First-principles data

1. tetragonal polymorph of Hf₀.₅Zr₀.₅O₂ (P42/nmc) with cerium replacing 12.5% of the host cations, zero external stress, random alloy modelled by one Hf₁₄Zr₁₄Ce₄O₆₄ SQS: HSE06 on r2SCAN+rVV10 geometries (remark: not checked against measurements) calculated bandgap energy (counting any defect levels) 4.1 eV